GaN (gallium(III) nitride), defect pair of a Ga-site vacancy and H in an interstitial position, charge -1, spin 1/2, about C1 symmetry, nucleus: Ga with 4 N at 1.92 to 1.95 Å, 1.94 Å from the atom with the most spin; DD-PBE0 on HSE06 geometries (remark: the sign means little, as η is near 1); ⁶⁹Ga quadrupole coupling constant: 10.6 MHz